Computed values

triclinic GaGe3N5 (P1) by r2SCAN => density 5.41 g/cm³, energy above competing phases 109 meV/atom, cohesive energy 4.43 eV/atom
HfSn2O4 (P42/mbc) by r²SCAN+rVV10 => density 6.73 g/cm³, cohesive energy 5.97 eV/atom